First-principles data

formula, symmetry, case, functional, remark, result
Sr2ZnGa3Al4, P-4m2, -, r²SCAN, -, density of electronic states g(E) within roughly 0.4 eV on either side of the Fermi level 0.225 states/eV per atom
Hf2TiSiO8, I-4m2, "Al substituting for Si, 1 in 4", HSEsol, -, calculated max. energy gap near EF 4.748 eV; calculated energy gap between occupied and unoccupied states 0.521 eV; net magnetic moment of the simulation cell (spin only) 1 μB; maximum atom-resolved spin moment 0.187 μB
aluminium antimonide, P4_2/mnm, "(100) facet, 11.2 Å film", HSE, -, average nearest-neighbour interatomic distance 2.645 Å; film thickness (nucleus to nucleus) 7.873 Å; min. internuclear distance 2.605 Å
AgCuO2, P2_1/c, "(010) facet, 6.5 Å film", r²SCAN, -, average nearest-neighbour interatomic distance 1.920 Å; film thickness (nucleus to nucleus) 4.958 Å; min. internuclear distance 1.800 Å
Ba2SnTe3, P-3m1, "neutral Li_i, 24-atom cell", r²SCAN, -, calculated max. energy gap near EF 1.627 eV; calculated energy gap between occupied and unoccupied states 0.000 eV
YbCuAs2, P4/nmm, "(100) facet, 5.8 Å film", HSEsol, doubtful: it includes the strain energy of another functional's geometry, surface energy σ 1.3 J m⁻²
Fe4Co2SiGe, P-4m2, -, r²SCAN, -, volume per atom 11 Å3/atom
Pt4SnGe3Se4, P1, -, HSE, -, volume per atom 19 Å3/atom
MgLa2Zn4In3, C222, "Ag_In (4-fold site), 1 in 9", r²SCAN, -, substitution energy 0.9 eV
Na4FeO3, Cc, "neutral H_i, 48-atom cell", HSE, -, calculated energy gap between occupied and unoccupied states 1.173 eV; net magnetic moment of the simulation cell (spin only) 23 μB; maximum atom-resolved spin moment 3.567 μB
CaCu3AuAl8, C2/m, -, GGA-PBEsol, doubtful: the cell and its end members may not have kept one structure, enthalpy of mixing ΔH_mix from the I4/mmm end members CaCu4Al8 and CaAu4Al8 -7.491 meV atom⁻¹
Zr2AgAl2, P4/mbm, "(100) facet, 9.9 Å film", vdW-DF3-opt2, -, density of electronic states g(E) within roughly 0.2 eV on either side of the Fermi level 0.789 states/eV per atom
AlIn5Sb6, P31m, -, HSE, -, conduction-band effective mass 0.04 m_e
Sr2MgAu4Ge3, C222, "Ga_Ge (4-fold site), 1 in 9", r²SCAN, -, cell parameter a 6.315 Å; lattice parameter b 6.326 Å; unit cell dimension c 10.90 Å; average distance from the impurity site to the 4 nearest atoms 2.666 Å; atomic volume change ΔΩ/Ω0 0.148 %
RbLiCd3O4, Cm, "(010) facet, 3.7 Å film", HSE, -, calculated minimum direct energy gap 2.610 eV
HfTa4C5, I4/m, "(001) surface, 8.9 Å film", r²SCAN, -, average nearest-neighbour interatomic distance 2.146 Å; film thickness (nucleus to nucleus) 6.834 Å; min. internuclear distance 2.045 Å
Mo2Se3Te, P3m1, "neutral Mo-on-Se antisite (site 2 of 3), 24-atom cell", r2SCAN+rVV10, -, average outward displacement of the defect's nearest neighbors -0.114 Å; greatest distance moved by any host atom 0.117 Å
CoPt2Ni, -, "(100) film, about 9 Å thick ({110} on the underlying tetragonal axes), with Sn for the outermost Pt", HISS, -, calculated bandgap 0.0 eV
Li3Lu3SeS5, Cm, -, HSE, -, heat of formation -2.0 eV per atom
BiTeSe4, P-1, "Pb_Bi, 1 in 6", rVV10, -, cell parameter a 4.041 Å; lattice parameter b 6.490 Å; unit cell dimension c 7.052 Å; average distance from the impurity site to the 6 nearest atoms 2.953 Å; atomic volume change ΔΩ/Ω0 -0.378 %
Mn2CoZn, P4mm, -, r²SCAN, -, density of electronic states g(E) within roughly 0.4 eV on either side of the Fermi level 0.685 states/eV per atom; spin polarisation in the vicinity of the Fermi level 27.74 %; maximum atom-resolved spin moment 2.985 μB
Ag8In2Sn, P-1, "neutral Sn_In, 33-atom cell", OFR2, -, density of electronic states g(E) within roughly 0.4 eV on either side of the Fermi level 0.291 states/eV per atom
HgPtCl6, C2/m, -, rVV10, -, conduction-band effective mass 1.24 m_e
SrY2Te4, Cmcm, -, HSE, -, calculated max. energy gap near EF 1.173 eV; calculated energy gap between occupied and unoccupied states 1.173 eV